Simulation summary

Zr₄Ru₃Pd [Pmmm, No. 47] by DFT-r2SCAN => elastic constant (C44) 16.0 GPa, elastic constant (C55) 57.2 GPa, elastic constant (C66) 56.3 GPa
YScMg₂ [P4/mmm, No. 123] by DFT-r2SCAN => elastic constant (C11) 56.1 GPa, elastic constant (C12) 45.6 GPa, elastic constant (C13) 44.0 GPa, elastic constant (C33) 54.9 GPa, elastic constant (C44) 50.0 GPa, elastic constant (C66) 52.4 GPa
Ba4Mn3HfO12 [R-3m] by r²SCAN+U => elastic constant (C11) 246 GPa, elastic constant (C12) 78.0 GPa, elastic constant (C13) 71.1 GPa, elastic constant (C33) 287 GPa, elastic constant (C44) 47.2 GPa, elastic constant (C14) -0.4 GPa
Ba9Ca3La4Fe8O30 [P1] by r²SCAN+U => elastic constant (C44) 55.7 GPa, elastic constant (C55) 43.1 GPa, elastic constant (C66) 42.6 GPa, elastic constant (C14) -0.1 GPa, elastic constant (C15) 0.0 GPa, elastic constant (C16) -3.2 GPa
YAg3Se3 [R-3] by DFT-r2SCAN => elastic constant (C15) 5.8 GPa
SrCu₂S₂ [Pnma, No. 62] by DFT-r2SCAN => elastic constant (C44) 28.8 GPa, elastic constant (C55) 39.3 GPa, elastic constant (C66) 36.0 GPa
YZrSi₂ [Amm2, No. 38] by DFT-r2SCAN => elastic constant (C11) 219 GPa, elastic constant (C12) 91.3 GPa, elastic constant (C13) 43.1 GPa, elastic constant (C22) 193 GPa, elastic constant (C23) 60.5 GPa, elastic constant (C33) 246 GPa
AgTiPS5 [P-1] by r²SCAN+rVV10 => elastic constant (C45) 0.8 GPa, elastic constant (C46) 2.1 GPa, elastic constant (C56) 1.5 GPa